DFT results

1. TiVWCo9 (R3m): DFT (r2SCAN) μ_0M_s 0.50 T, P(E$_{F}$) -87 %
2. GdMgPd (No. 189): DFT (r2SCAN) μ_0M_s 1.34 T, P(E$_{F}$) 19 %
3. Tl3AmSe3 (P21/m): r²SCAN+rVV10 μ_0M_s 0.31 T, P(E$_{F}$) 100 %
4. LaMgSn (P4/nmm): DFT (r2SCAN) μ_0M_s 0.12 T, P(E$_{F}$) 3 %
5. KEuHgBi (No. 216): r²SCAN+rVV10 μ_0M_s 0.64 T
6. CaMn$_{4}$S$_{8}$ (No. 166): DFT (r2SCAN) μ_0M_s 0.19 T, P(E$_{F}$) -22 %
7. Sr8As3P2 (Cmmm): r²SCAN+rVV10 μ_0M_s 0.025 T, P(E$_{F}$) 47 %
8. Li$_{2}$YbNb$_{2}$O$_{7}$ (No. 44): DFT (r2SCAN) μ_0M_s 0.020 T, P(E$_{F}$) -87 %
9. Y$_{12}$Ni$_{6}$Pt (No. 204): DFT (r2SCAN) μ_0M_s 0.10 T, P(E$_{F}$) -19 %
10. Ni$_{9}$InSn$_{2}$ (No. 123): DFT (r2SCAN) μ_0M_s 0.10 T, P(E$_{F}$) -70 %
11. Sc$_{2}$Cu$_{2}$Zn (No. 71): DFT (r2SCAN) μ_0M_s 0.026 T, P(E$_{F}$) 17 %
12. TiFe4Ir (F-43m): DFT (r2SCAN) μ_0M_s 1.54 T, P(E$_{F}$) -59 %